Q: What does r²SCAN give for the (001) surface of CaV2O6 [C2/c] (5.6 Å film)?
A: The electron affinity is 5.52 eV.